Crystal	Space group	Case	Method	ΔE$_{f}$ [eV atom⁻¹]
FeRhZr$_{4}$	I422, No. 97	-	PET-OMat-S (machine-learned potential)	-0.34
HgCdS$_{2}$	R$\bar{3}$m, No. 166	-	PET-OMAD-S (machine-learned potential)	-0.30
Pd$_{6}$SeS	Amm2, No. 38	1/1 superlattice	PET-MAD-S 1.6 (machine-learned potential)	-0.23
UCo2Ni2Sn	Imm2	1 + 1 superlattice	DFT (LDA)	-0.20